Calculations on the W–H complex (W(Hf)–H(i)) in monoclinic hafnium(IV) oxide (charge 0, spin 1/2, about C1 symmetry, nucleus: Hf with 7 O at 2.04 to 2.25 Å, 3.31 Å from the atom with the most spin) with HSE06 yield a spin-up minus spin-down electron count in the atom's Voronoi cell of 0.001 electrons and a d-orbital spin population in the atom's PAW sphere of 0.001 electrons.
With HSE06, we obtain for Cd replacing Si (Cd(Si)) in 4H-carborundum (P6_3mc) (4H polytype, charge -1, spin 1/2, on the hexagonal site of Si, about C1 symmetry, nucleus: Si with 4 C at 1.85 to 1.89 Å, 1.85 Å from the atom with the most spin) a spin-up minus spin-down electron count in the atom's Voronoi cell of 0.008 electrons, a net s-electron spin within the atom's projector augmented-wave sphere of -0.003 electrons, a site-projected net spin of p character (PAW sphere) of -0.004 electrons and a d-orbital spin population in the atom's PAW sphere of 0.011 electrons.